Computed values

When Na2SrGeI6 (R3) is calculated with PET-OMat-S (machine-learned potential), the ΔH_f is -1.2 eV per atom.
We ran BEEF-vdW on HfZrCo2As2 (P-4m2) and found that its ΔH_f is -0.8 eV per atom.
When WCuAl2 (I4/mmm) is calculated with MACE-MPA-0 (machine-learned potential), the ΔH_f is 0.0 eV per atom.
When Na2MnSnI6 (R3) is calculated with PET-OMat-S (machine-learned potential), the ΔH_f is -0.9 eV per atom.
We ran r²SCAN on Ga2BP3 (I-4m2) and found that its ΔH_f is -0.3 eV per atom.
We ran HSE06 on Ba4SiGe3O12 (P1) and found that its ΔH_f is -2.5 eV per atom.
We ran PBEsol on Ga5P3As2 (C2) and found that its ΔH_f is -0.4 eV per atom.
We ran rev-vdW-DF2 on WNb (Fd-3m) and found that its ΔH_f is -0.1 eV per atom.